{"formula": "*SiHI → *SiH + *I on the Co/Si-terminated CoSi2(110) facet", "xc": "rev-vdW-DF2", "transition-state Si–I bond length for the bond being broken [Å]": 3.26, "magnitude of the TS imaginary frequency with the slab atoms held fixed [cm-1]": 35, "Bader charge on the adsorbate in the transition state (net) [e]": -0.23, "zero-point energy correction to the forward activation energy [eV]": -0.02}